First-principles data

We ran rev-vdW-DF2 on the band of the Si-N stretch of NH2 bonded to Hf and Si (2 modes per cell) at the reacting site after the step N-H* + HfCl4 → N-HfCl3* + HCl on α-cristobalite SiO2(101) with 4.9 NH2 per nm² (1.6 nm² cell) (remark: not checked against measurements; one of several forms of this termination; the product may have lower forms) and found that its IR intensity per cell from the dynamic dipole normal to the surface is 45 km/mol.